When an isolated pair of neutral Nb and Cs atoms (lowest electronic state found, spin-unrestricted) is calculated with scalar-relativistic r²SCAN, the ⟨S²⟩ value at R = 0.35 Å is 0.00, the ⟨S²⟩ value at R = 0.4 Å is 0.00, the ⟨S²⟩ value at R = 0.45 Å is 6.01, the ⟨S²⟩ value at R = 0.5 Å is 6.01, the ⟨S²⟩ value at R = 0.6 Å is 0.00 and the ⟨S²⟩ value at R = 0.7 Å is 2.05.
We ran ωB97M-V/C-PCM//B3LYP-D4 on the aqueous cleavage of the Si-O bond of Si(OH)F2-OSi(OH)3 (a cluster model of SiO2) by acid hydrolysis with H3O⁺ (3 further explicit waters, etchant at 1 mol/L, an alternative to the lowest path found, associative path) (remark: this method missed its lab check; probably too high, as the hydronium must stay beside the bond) and found that its ΔG‡ at 25 °C (maximum rise in G from the reactants or any prior minimum) is 107.1 kJ/mol.
When a free-standing 1.05 nm thick (110) film of RhAl (Pm-3m) (5 atomic layers, with 8 N atoms/nm² adsorbed in an ordered layer on the top face) is calculated with RPBE on rescaled r²SCAN geometries (remark: functionals differ widely on its moments), the maximum atomic magnetic moment is 0.00 Bohr magnetons.
When LiIrIn2 (Fm-3m) is calculated with LAK (remark: not checked against measurements), the Fermi surface area (both spin channels included) is 31.3 Å⁻², the average Fermi velocity is 10.1 ×10⁵ m/s and the electronic density of states at the Fermi energy, N(E_F) is 0.345 states/(eV atom).
When CH3N(C)CHCH2N(CH2)CH2(ads) → CH3N(C)CHCH2(ads) + CH2NCH2(ads) on mixed-terminated (Al/Co) CoAl(110) is calculated with r²SCAN+rVV10//rev-vdW-DF2 (remark: the same calculation in rev-vdW-DF2 missed its lab check; the slab's lower magnetic state isn't used), the transition-state energy relative to the adsorbed reactant is 1.10 eV.
When D022 tantalum trialuminide (D0₂₂ phase) is calculated with TASK (remark: not checked against measurements), the Fermi surface area (both spin channels included) is 4.81 Å⁻², the average Fermi velocity is 4.92 ×10⁵ m/s and the electronic density of states at the Fermi energy, N(E_F) is 0.157 states/(eV atom).
When the reaction Hacac* → acac* + H* on Mo(110) (Hacac: acetylacetone (enol), acac: acetylacetonate) is calculated with rev-vdW-DF2, the r(O···H) of the scissile bond in the transition structure is 1.24 angstrom, the magnitude of the TS imaginary frequency with the slab atoms held fixed is 1233 1/cm, the Q_ads^TS (Bader, net) is -1.50 e and the ZPE(TS) − ZPE(reactant state) is -0.15 eV.
We ran rev-vdW-DF2 on a single O-for-Si substitution 3.5 Å beneath the terminating Ni layer of δ-Ni2Si(100) (lattice parameters b < a < c) and found that its perpendicular height of oxygen measured from the outermost atoms of the clean surface is -3.29 angstrom, its O displacement from the ideal lattice site is 0.78 angstrom, its O–Ni nearest-neighbour distance is 1.93 angstrom, its atoms-in-molecules (AIM) charge of oxygen is -0.95 e and its largest host-lattice atomic displacement u_max is 0.38 angstrom.